Calculated properties

| crystal | space group | system | method | result |
|---|---|---|---|---|
| (010)-oriented Zr3RuW2Si3 surface | Amm2, #38 | d_slab = 12.2 Å | PBE | computed band gap 0.00 eV |
| Ge3N4 | I-43d | S substituting for N, 1 in 16 | PBE | unit-cell edge length a 7.000 Å; mean dopant–neighbour distance over the 3 closest atoms 2.264 Å; volume change per atom 5.632 % |
| Au3In | - | thin (100)-oriented layer, thickness ~7 Å, Li replacing the outermost Au atoms | PBEsol | avg. NN distance r_NN 2.767 Å; thickness between the outermost atoms 4.458 Å; substituent–host NN distance in the slab 2.731 Å |
| (100)-oriented In3Ga2AlP6 surface | C2, #5 | d_slab = 12.0 Å | r²SCAN | CBM depth below vacuum 4.02 eV |